Calculated properties

Crystal & System & Functional & Remark & Outward kinetic energy left to the Ti once it has escaped (estimated after a recoil of 15.6 eV) [eV] & Outward kinetic energy left to the Ti once it has escaped (estimated after a recoil of 21.43 eV) [eV] \\
\hline
initially bare TiN(100), then modified (N replaced by 2 O: 8.4 per nm²) & recoil ejection of Ti from the surface, kick along the outward normal to the Ti atom, which has 4 Ti-O bonds to the surface and lies 0.61 Å below the highest atom, 0.71 nm² cell at 0 K & r2SCAN molecular dynamics & not checked against measurements; the free atom's calculated spin isn't the real one's & 0.62 & 7.00 \\